aluminum nitride, substitutional technetium on the aluminum site, charge +2, spin 1, about C3v symmetry, nucleus: Al with 4 N at 1.87 to 1.96 Å, 3.19 Å from the atom with the most spin, mean of 3 alike by PBEsol on HSE06 geometries (remark: the isotropic part lacks core polarization) → isotropic ²⁷Al hyperfine coupling a 6.87 MHz, axial ²⁷Al hyperfine coupling b (A∥ = a + 2b) 1.45 MHz
4H-silicon carbide, chlorine–carbon defect pair (Cl(C)–C(Si)), at the hexagonal C site and the quasi-cubic Si site, total magnetic moment 1 μB (charge +2) and 0 μB (charge +1), metastable state of charge +2 by r2SCAN meta-GGA (remark: such values missed their lab check) → emission width at 0 K (electron capture at charge +2) 0.32 eV, emission width at 0 K (hole capture at charge +1) 0.56 eV
reconstructed F-terminated amorphous SiO2, one impact of a neutral 25 eV Kr atom, normal impact, in-plane distance from the aim point 0.56 Å for F (depth 1.4 Å) and 0.92 Å for Si (depth 2.3 Å), sample at 0 K, depths referenced to the topmost host atom, negative outward by r2SCAN molecular dynamics (remark: the total energy wasn't well conserved; one trajectory, not a mean; a learned potential made the glass) → kinetic energy of the projectile (at 78.2 fs) 3.30 eV, kinetic energy of the projectile (at 144.3 fs) 0.08 eV, kinetic energy of the projectile (at 257.7 fs) 1.56 eV, kinetic energy of the projectile (at 350.1 fs) 1.81 eV, kinetic energy of the projectile (at 410.1 fs) 1.81 eV
the reaction SiICH3* → SiCH3* + I* on Si/Ti-terminated C54-TiSi2(131) (axes a < b < c) by rev-vdW-DF2 (remark: this method missed its lab check) → activation barrier from the adsorbed reactant 0.06 eV
bare hexagonal La2O3(0001), C atom (in C4F3; bonded to 2 C, and to La of the surface) of reacted hexafluorobutadiene (split into 3 × F (on La) and C4F3 (on La and O)), coverage 0.83 per nm² by HSE06 ΔSCF on r2SCAN+rVV10 geometries (remark: its lab check passed, but had no case like this; other products may be lower; a little less sure, as it converged slowly) → core-level C 1s binding energy (from the vacuum level of the adsorbate-free surface, calibrated to one measured line) 289.31 eV
LaF3(0001), ligand transfer F* + BBr3 → Br* + BFBr2, which hands Br to a top La atom (originally bonded to 9 F), 1.33 nm^2 surface supercell by r2SCAN+rVV10 (remark: this method missed its lab check on barriers; a lower path may exist) → activation barrier (from the adsorbed state) 0.66 eV, transition-state energy (relative to the separated reactants) -0.79 eV, reverse barrier (from the adsorbed products) 1.41 eV
amorphous In-Zn oxide (In:Zn = 1:2), Zn atom (bonded to 4 O at 1.92 to 2.11 Å), defect-free, quenched sample 5 by HSE06 on r2SCAN geometries (remark: such values missed their lab check; a learned potential made the glass) → quadrupole coupling C_Q of ⁶⁷Zn 25.1 MHz
bare Ir(111), O atom (in C3NiO3; bonded to C; O-C 1.14 Å) of the adsorbed product of the step Ni(CO)4 → Ni(CO)3* + CO*, coverage 0.98 per nm² by r2SCAN ΔSCF on r2SCAN+rVV10 geometries (remark: its lab check passed, but had no case like this; the product may have lower forms; a charge-transfer final state, so the main line may lie higher) → core-level O 1s binding energy (from the Fermi level, calibrated to one measured line) 532.50 eV
zinc-blende GaAs (space group F-43m), Sn on Ga's site next to a vacancy of Ga, net spin 2 μB at charge 0 and 1 μB at charge -1 by HSE06 hybrid DFT (remark: the carrier changes its orbital on the way; such barriers missed their lab check, and real ones can be far lower) → Marcus capture barrier (electron capture at charge 0) 1.55 eV, Marcus capture barrier (hole capture at charge -1) 0.05 eV
water-induced Si–O bond scission of SiH3-OH in aqueous medium, associative route in pure H₂O, 3 explicit waters in addition to the reactants by B3LYP-D4/C-PCM (remark: this method missed its lab check) → Gibbs energy rise at 25 °C (between the two points that set ωB97M-V's barrier) 98.1 kJ/mol
tungsten disilicide (space group #139), V_Si–H complex, H coordination: 1 W + 4 Si by r2SCAN meta-GGA → vibrational energy ħω of H in the fixed host (lowest of three modes) 45 meV, vibrational energy ħω of H in the fixed host (middle of three modes) 45 meV, vibrational energy ħω of H in the fixed host (highest of three modes) 221 meV
wurtzite ZnO with Ce on 2.08% of the cation sites and compensating vacancies on 2.08% of the cation sites, stress-free, one quasi-random Zn46CeO48 cell by r2SCAN+rVV10 → effective coordination number of Zn 4.0, mean bond length of Zn 1.966 Å, effective coordination number of Ce 4.4, mean bond length of Ce 2.204 Å, effective coordination number of O 3.9, mean bond length of O 1.969 Å
Ti5Si3 (space group P63/mcm), Mg migration by the vacancy mechanism, on Ti's site, paired with a vacancy of Ti by RPBE on r2SCAN geometries (remark: not checked against measurements; a structure wasn't relaxed in its final electronic state) → solute-vacancy binding energy (positive if they attract) 0.18 eV
GaN(10-10), with one NH2 on each top Ga and one H on each top N, after replacing 1.0 NH2 per nm² by F, reaction NH2(surface) + HF(g) → F(surface) + NH3(g), 0.99 nm² cell by r2SCAN+rVV10 (remark: not checked against measurements) → mean reaction energy (from zero up to this coverage) -0.96 eV
hydroxylated monoclinic ZrO2(-111), with 4.5 bridging OH per nm², reaction O-H* + AlEt3 → O-AlEt2* + C2H6 (first ligand exchange), 1.33 nm² cell by RPBE//r2SCAN+rVV10 (remark: not checked against measurements; includes a rearrangement of the surface) → adsorption energy before reaction (negative if bound) -0.40 eV
Si3H8 adsorbed on Si-terminated IrSi(011) (axes b < a < c) carrying 7.6 preadsorbed Cl per nm², cell cross-section 1.57 nm^2 by rev-vdW-DF2 (remark: this method missed its lab check on clean surfaces; an adsorbed state may be short-lived; it may split as it lands; it binds differently on the clean surface) → change in adsorption energy from the clean surface (positive if weaker) 0.22 eV